Calculated properties

Crystal  Space group  Case  Method  Remark  Result
FeB-type zirconium monosilicide  -  sheared by +2.25% between the [010] and [100] axes  LDA  -  density of states within about 0.2 eV of the Fermi energy 0.263 states/eV per atom
SnTe  -  sheet, -1.5% uniaxial strain in its plane, at right angles to a shortest lattice vector  HSE06@PBE  doubtful: the k-points may have missed a band edge, or a crossing of bands  calculated band-gap energy 0.7 eV
WSiC2  P3m1  -  PBEsol  -  volume 11 Å³ per atom
MoHfPbO6  F-43m  -  PBE  doubtful  lowest optical-branch frequency at the BZ center (negative for an imaginary mode) -80.29 1/cm